First-principles data

Within r2SCAN meta-GGA, rhombohedral ZnNi₂CoSc₄ (R-3m, #166) is found to have a net spin moment of 0.00 Bohr magnetons per atom. trigonal PuAgCsCl₆ (P-31c, #163) was studied in r²SCAN+rVV10, where its net spin moment equals 0.44 Bohr magnetons per atom. Within r²SCAN+U, hexagonal Np₃Na₅O₁₂ (P-62m, #189) is found to have a net spin moment of 0.05 Bohr magnetons per atom. monoclinic PuAgCs₂Br₆ (C2/m, #12) was studied in r²SCAN+U, where its net spin moment equals 0.50 Bohr magnetons per atom. CeGdCu2O2Se2 (P4mm) was studied in r2SCAN meta-GGA, where its net spin moment equals 0.75 Bohr magnetons per atom. triclinic Cu₂AgCl₆ (P-1, #2) was studied in r²SCAN+U+rVV10, where its net spin moment equals 0.33 Bohr magnetons per atom. orthorhombic SnLa₄SbN (Cmcm, #63) was studied in r²SCAN+rVV10, where its net spin moment equals 0.19 Bohr magnetons per atom. Within r²SCAN+U, CsNp(SO4)2 (P21/c) is found to have a net spin moment of 0.33 Bohr magnetons per atom. tetragonal Zn₂FeZr₃ (P4/mmm, #123) was studied in r2SCAN meta-GGA, where its net spin moment equals 0.00 Bohr magnetons per atom. tetragonal MgSrBa₂ (P4mm, #99) was studied in r2SCAN meta-GGA, where its net spin moment equals 0.06 Bohr magnetons per atom. tetragonal Au₂EuSi₂ (I4/mmm, #139) was studied in r2SCAN meta-GGA, where its net spin moment equals 0.00 Bohr magnetons per atom. Within r²SCAN+U, orthorhombic TiCeF₆ (Immm, #71) is found to have a net spin moment of 0.25 Bohr magnetons per atom. tetragonal CuCoSc₂ (P4/mmm, #123) was studied in r2SCAN meta-GGA, where its net spin moment equals 0.00 Bohr magnetons per atom. Within r²SCAN+rVV10, monoclinic C₁₂H₈MnN₈ (P2₁, #4) is found to have a net spin moment of 0.00 Bohr magnetons per atom. Within r2SCAN meta-GGA, Rb2Np3IrO12 (R-3m) is found to have a net spin moment of 0.00 Bohr magnetons per atom. trigonal U₂H₂I₃Br (P3m1, #156) was studied in r²SCAN+rVV10, where its net spin moment equals 0.00 Bohr magnetons per atom.